Si₂Ge-back-bonded Ge dangling bond near the interface of SiO2 with strain-free Si0.5Ge0.5(001), 0.5 Å into the Si0.5Ge0.5 from interface 2, total charge +1, reaction: Ge-H + H in a bond of the channel → bare Ge + H2
functional: r2SCAN
remark: one path at one site in one model; the reactants have a lower arrangement; the same calculation in HSE06 missed its lab check
energy of the initial state relative to the neutral dangling bond alone, H2 in the gas and a hole at the valence edge of Si0.5Ge0.5: 0.41 eV